First-principles data

Compound	Symmetry	Functional	Result
IrLi₂Si₃	P6₃/mmc, #194	r2SCAN	EFG Vzz (Ir) -14.1 ×10²¹ V/m²; EFG asymmetry (Ir) 0.00
InPtTe	Pca2₁, #29	r2SCAN	EFG Vzz (Pt) 11.6 ×10²¹ V/m²; EFG asymmetry (Pt) 0.34
HgCs₂Cl₂F₂	I4/mmm, #139	r²SCAN+rVV10	EFG Vzz (Hg) -22.4 ×10²¹ V/m²; EFG asymmetry (Hg) 0.00
CdAu₂Mg₃Li₂	P4̄m2, #115	r2SCAN	EFG Vzz (Li) -0.01 ×10²¹ V/m²; EFG Vzz (Au) 1.45 ×10²¹ V/m²; EFG asymmetry (Au) 0.64; size of the Au NMR quadrupolar coupling CQ 19.2 MHz; highest-frequency Au NQR line 10.2 MHz
Pt₂PdIrBa₈	Cmmm, #65	r2SCAN	EFG Vzz (Ir) -4.18 ×10²¹ V/m²; EFG asymmetry (Ir) 0.74; size of the Ir NMR quadrupolar coupling CQ 82.4 MHz; highest-frequency Ir NQR line 44.9 MHz
K₂HgCl₄·H₂O	Pbam, #55	r2SCAN	EFG Vzz (Hg) -35.5 ×10²¹ V/m²; EFG asymmetry (Hg) 0.16; size of the Hg NMR quadrupolar coupling CQ 332 MHz; highest-frequency Hg NQR line 167 MHz
GaLa₄	P4̄2₁c, #114	r2SCAN	EFG Vzz (Ga) -5.10 ×10²¹ V/m²; EFG asymmetry (Ga) 0.00
ordered Mg₁.₅Zn₀.₅Pt	Cmmm, #65	r2SCAN	EFG Vzz (Pt) -1.66 ×10²¹ V/m²; EFG asymmetry (Pt) 0.37
Pt₂LaCaSi₂	P3̄m1, #164	r2SCAN	EFG Vzz (Pt) 23.5 ×10²¹ V/m²; EFG asymmetry (Pt) 0.00
GaOsThY	Amm2, #38	r2SCAN	EFG Vzz (Os) -34.8 ×10²¹ V/m²; EFG asymmetry (Os) 0.19; size of the Os NMR quadrupolar coupling CQ 724 MHz; highest-frequency Os NQR line 364 MHz
Sc2IrGa6	Cmmm	r2SCAN	EFG Vzz (Ir) 12.3 ×10²¹ V/m²; EFG asymmetry (Ir) 0.72
IrZnAsO₆	P3̄1c, #163	r2SCAN	EFG Vzz (Ir) 5.69 ×10²¹ V/m²; EFG asymmetry (Ir) 0.00
Sn₄Ir₂Rh	C2/m, #12	r2SCAN	EFG Vzz (Ir) -10.1 ×10²¹ V/m²; EFG asymmetry (Ir) 0.73; size of the Ir NMR quadrupolar coupling CQ 200 MHz; highest-frequency Ir NQR line 108 MHz
PtMgBaGe₂	I4̄m2, #119	r2SCAN	EFG Vzz (Pt) 2.94 ×10²¹ V/m²; EFG asymmetry (Pt) 0.00
Au₄Sc₃Si₄	Immm, #71	r2SCAN	EFG Vzz (Au) -9.88 ×10²¹ V/m²; EFG asymmetry (Au) 0.31; size of the Au NMR quadrupolar coupling CQ 131 MHz; highest-frequency Au NQR line 66.4 MHz
PtHgCl₆	C2/c, #15	r²SCAN+rVV10	EFG Vzz (Hg) -14.2 ×10²¹ V/m²; EFG asymmetry (Hg) 0.63; size of the Hg NMR quadrupolar coupling CQ 133 MHz; highest-frequency Hg NQR line 70.9 MHz
AuNiZr₄	P4/mcc, #124	r2SCAN	EFG Vzz (Au) -2.44 ×10²¹ V/m²; EFG asymmetry (Au) 0.00; size of the Au NMR quadrupolar coupling CQ 32.3 MHz; highest-frequency Au NQR line 16.1 MHz
CaCoPtGe2	I-4m2	r2SCAN	EFG Vzz (Co) -1.08 ×10²¹ V/m²
Pd6PtAu	C2/m	r2SCAN	EFG Vzz (Pt) -1.41 ×10²¹ V/m²; EFG asymmetry (Pt) 0.63; EFG Vzz (Au) -1.26 ×10²¹ V/m²; EFG asymmetry (Au) 0.06; size of the Au NMR quadrupolar coupling CQ 16.6 MHz; highest-frequency Au NQR line 8.31 MHz
BiAu₂Ca₈	C2/m, #12	r2SCAN	EFG Vzz (Au) 10.2 ×10²¹ V/m²; EFG asymmetry (Au) 0.62; size of the Au NMR quadrupolar coupling CQ 135 MHz; highest-frequency Au NQR line 71.5 MHz
Ca8IrPd2	C2/m	r2SCAN	EFG Vzz (Ir) -8.90 ×10²¹ V/m²; EFG asymmetry (Ir) 0.34; size of the Ir NMR quadrupolar coupling CQ 176 MHz; highest-frequency Ir NQR line 89.5 MHz
VPt2Ag	P4/mmm	r2SCAN	EFG Vzz (Pt) 13.1 ×10²¹ V/m²; EFG asymmetry (Pt) 0.27
PtMgBa	P4/nmm, #129	r2SCAN	EFG Vzz (Pt) -12.4 ×10²¹ V/m²; EFG asymmetry (Pt) 0.00
PtIrZrMg	I4̄m2, #119	r2SCAN	EFG Vzz (Ir) 3.74 ×10²¹ V/m²; EFG asymmetry (Ir) 0.00; size of the Ir NMR quadrupolar coupling CQ 73.8 MHz; highest-frequency Ir NQR line 36.9 MHz